DFT results

[r2SCAN ΔSCF on r2SCAN+rVV10 geometries] HfO2(001) (monoclinic, aminated, 3.8 bridging NH2 + 3.8 bridging OH per nm²), surface Hf atom (bonded to 5 O and N, and to F of the adsorbate; 1.3 Å below the adsorbate-free surface's top heavy atom) beside reacted F2 (split into F (on N) and F (on Hf)), coverage 0.95 per nm² (remark: its lab check passed, but had no case like this; the surface is metastable, as it has a lower form; other products may be lower; less sure for a transition metal in a compound): Hf 4f7/2 relative binding energy (substrate line set to zero) = 0.09 eV, initial-state contribution to the Hf 4f7/2 core-level shift relative to the substrate peak = -0.13 eV, final-state (screening) contribution to the Hf 4f7/2 binding energy shift from the substrate line = 0.22 eV